Calculated properties

Crystal	System	Theory	Remark	Result
freestanding HfO<sub>2</sub> membrane with (010) faces and 6 cation layers, derived from the centrosymmetric Pbcn polymorph	Miller indices referred to a 4.9 × 5.7 × 5.2 Å cell, clean surface	HSE06 on r2SCAN+rVV10 geometries	not checked against measurements	surface energy (mean of both faces) 1.41 J/m²; ΔE<sub>tot</sub> w.r.t. the bulk P21/c phase 440.1 meV per cation; parent bulk phase energy with the monoclinic (P21/c) bulk set to zero 65.5 meV per cation; magnitude of the vacuum-level offset between the two faces 0.00 eV
unsupported (110) nanosheet comprising 6 cationic layers of t-Hf<sub>0.5</sub>Zr<sub>0.5</sub>O<sub>2</sub> (P42/nmc)	Miller indices referred to a 3.6 × 3.6 × 5.2 Å cell, alternating Hf and Zr planes, 1 HF adsorbed per 26 Å² cell on each surface	HSE06 on r2SCAN+rVV10 geometries	not checked against measurements; it may have no barrier to the lower form; only metastable	surface energy (mean of both faces, relative to the crystal and free HF at 0 K) 0.47 J/m²; energy measured from the monoclinic (P21/c) bulk and a reservoir of free HF at 0 K 253.1 meV per cation; total-energy change on adsorption per HF added to the pristine slab (negative if stabilizing) -2.194 eV
a free-standing (111) film of 3 cation layers cut from polar orthorhombic (Pca21) ZrO2	polar axis c, with 1 × (F⁻ added on the positive face and O replaced by F on the negative face) per 46 Å² cell	PBEsol on r2SCAN+rVV10 geometries	not checked against measurements	surface energy (mean of both faces, relative to the crystal and free HF and H2O at 0 K) 0.78 J/m²; E − E<sub>ref</sub> (ref.: bulk monoclinic P21/c with isolated HF and H<sub>2</sub>O at 0 K) 421.7 meV per cation; parent bulk phase energy with the monoclinic (P21/c) bulk set to zero 52.3 meV per cation; energy change relative to the clean slab per surface charge pair added, with HF uptake and H<sub>2</sub>O release (negative if favourable) -2.606 eV; E<sub>vac</sub> at the face with positive polarisation charge referenced to E<sub>vac</sub> at the face with negative polarisation charge 0.29 eV